First-principles data

formula & symmetry & system & method & remark & result \\
\hline
trigonal TaSi₂C₃ & No. 156 & ε_biax = +1% in the (112̄0) plane & MACE-MPA-0 (machine-learned potential) & - & strain energy per atom 2.737 meV atom⁻¹; average of the two in-plane principal stresses (tension taken as positive) 3.710 GPa \\
orthorhombic MoW₃S₈ & No. 44 & ε_biax = -3% in the (010) plane & PET-MAD-S 1.6+D3(BJ) (machine-learned potential) & - & strain energy per atom 31.79 meV atom⁻¹; average of the two in-plane principal stresses (tension taken as positive) -9.666 GPa \\
rhombohedral MgHgSe₂ & No. 160 & +1.6% biaxial (0001) strain at constant perpendicular cell length & MACE-MPA-0 (machine-learned potential) & - & strain energy per atom 4.488 meV atom⁻¹; average of the two in-plane principal stresses (tension taken as positive) 1.494 GPa \\
monoclinic WMn₃Co₄P₄ & No. 6 & ε_biax = +1.5% in the (100) plane & SevenNet-0 (machine-learned potential) & - & strain energy per atom 2.931 meV atom⁻¹; average of the two in-plane principal stresses (tension taken as positive) 2.696 GPa \\
tetragonal LaOCl & - & ε_biax = +4.5% in the (100) plane & PET-OMAD-S (machine-learned potential) & - & strain energy per atom 11.26 meV atom⁻¹; average of the two in-plane principal stresses (tension taken as positive) 0.072 GPa \\
rhombohedral LaBiAl₂O₆ & No. 155 & ε_biax = -1% in the (0001) plane & MACE-MPA-0 (machine-learned potential) & - & strain energy per atom 2.918 meV atom⁻¹; average of the two in-plane principal stresses (tension taken as positive) -4.240 GPa \\
RuCo2NiSi8 & P2/m & -0.5% biaxial strain in the (001) plane & PET-OMat-S (machine-learned potential) & - & strain energy per atom 0.379 meV atom⁻¹; average of the two in-plane principal stresses (tension taken as positive) -0.836 GPa \\
MgZn3O4 & Pmm2 & +1.6% uniaxial strain along [100], other dimensions held & r2SCAN & - & strain energy per atom 1.867 meV atom⁻¹; uniaxial stress (tension positive) 3.519 GPa \\
Cd4Te3Se & P-43m & +3% biaxial strain in the (111) plane, other dimensions held & PBE+D3(BJ) & - & strain energy per atom 16.49 meV atom⁻¹; average of the two in-plane principal stresses (tension taken as positive) 2.458 GPa \\
trigonal AuCuSn₂ & No. 156 & uniaxial strain ∥ [0001]: -2% & LDA & doubtful & strain energy per atom 4.410 meV atom⁻¹ \\
tetragonal Fe₅B₂Si & No. 140 & ε_biax = -2.4% in the (001) plane & PET-OMat-S (machine-learned potential) & - & strain energy per atom 11.80 meV atom⁻¹; average of the two in-plane principal stresses (tension taken as positive) -8.153 GPa \\
monoclinic Sn₄PbGe₃ & No. 6 & strained +2.25% in shear between [010] and [001] & MACE-MPA-0 (machine-learned potential) & - & strain energy per atom 0.427 meV atom⁻¹; shear stress τ 0.194 GPa \\
cubic AlP & - & ε = +1.6% along [110], all other strain components zero & GFN1-xTB (tight binding) & - & strain energy per atom 2.050 meV atom⁻¹; uniaxial stress (tension positive) 1.871 GPa \\
Bi2Ru2O7 & Fd-3m & -1% biaxial strain in the (110) plane & r2SCAN & - & strain energy per atom 3.097 meV atom⁻¹; average of the two in-plane principal stresses (tension taken as positive) -3.784 GPa \\
tetragonal KNaAl₂Te₄ & No. 97 & uniaxial strain ∥ [001]: -3% & PBEsol & - & strain energy per atom 5.606 meV atom⁻¹; uniaxial stress (tension positive) -2.018 GPa \\
monoclinic CuSb₄AlTe₈ & No. 12 & uniaxial strain ∥ [010]: -2% & LDA & - & strain energy per atom 2.150 meV atom⁻¹; uniaxial stress (tension positive) -1.282 GPa \\
trigonal WSeTe & No. 156 & ε_biax = -1.2% in the (0001) plane & rev-vdW-DF2 & - & strain energy per atom 4.019 meV atom⁻¹; average of the two in-plane principal stresses (tension taken as positive) -2.350 GPa \\
rhombohedral Ti₃NbCo₈ & No. 160 & ε_biax = -1.5% in the (112̄0) plane & MACE-MPA-0 (machine-learned potential) & - & strain energy per atom 5.355 meV atom⁻¹; average of the two in-plane principal stresses (tension taken as positive) -4.650 GPa \\
monoclinic PdPtNi₂O₄ & No. 12 & ε_biax = +1.2% in the (100) plane & MACE-MPA-0 (machine-learned potential) & - & strain energy per atom 1.949 meV atom⁻¹; average of the two in-plane principal stresses (tension taken as positive) 2.264 GPa \\
rutile GeO₂ & - & ε_biax = +1.5% in the (001) plane & r2SCAN & - & strain energy per atom 4.657 meV atom⁻¹; average of the two in-plane principal stresses (tension taken as positive) 5.694 GPa \\
orthorhombic W₆Ag & No. 69 & ε_biax = -0.8% in the (100) plane & GFN1-xTB (tight binding) & - & strain energy per atom 1.583 meV atom⁻¹; average of the two in-plane principal stresses (tension taken as positive) -1.956 GPa \\
orthorhombic CaCeCuO₄ & No. 39 & ε_biax = -1% in the (001) plane & MACE-MPA-0 (machine-learned potential) & - & strain energy per atom 1.335 meV atom⁻¹; average of the two in-plane principal stresses (tension taken as positive) -1.660 GPa \\
orthorhombic Fe₂PtNi₅ & No. 47 & ε_biax = -2% in the (001) plane & PET-OMat-S (machine-learned potential) & - & strain energy per atom 7.456 meV atom⁻¹; average of the two in-plane principal stresses (tension taken as positive) -5.178 GPa \\
monoclinic GaAl₂P₃ & No. 9 & +3.6% biaxial (010) strain at constant perpendicular cell length & PET-MAD-S 1.6+D3(BJ) (machine-learned potential) & - & strain energy per atom 30.92 meV atom⁻¹; average of the two in-plane principal stresses (tension taken as positive) 6.295 GPa \\